r2SCAN ΔSCF on r2SCAN+rVV10 geometries gives a surface O atom (bonded to Hf, and to Hf of the adsorbate; 0.3 Å above the adsorbate-free surface's top heavy atom) beside the adsorbed product of the step O-H* + O-Hf(C5H5)(NMe2)2* → (O)2Hf(C5H5)(NMe2)* + HNMe2 (earlier: HfCp(NMe2)3 binds at O-H and loses NMe2 as HNMe2) on hydroxylated m-HfO₂(1̄11) with terminal and bridging OH coverages of 2.3 and 2.3 nm⁻² (adsorbed at a surface density of 0.76 × 10¹⁴ per cm²) (remark: its lab check passed, but had no case like this; the product may have lower forms) an O 1s core-electron binding energy (CEBE) from the adsorbate-free substrate's vacuum level on a scale anchored to one measured line of 533.99 eV, an EB(O 1s) − EB(substrate O 1s) of -1.21 eV, an O 1s core-level shift excluding final-state screening, relative to the same line of the substrate of -1.23 eV and a relaxation contribution to the O 1s chemical shift with respect to the substrate peak of 0.02 eV.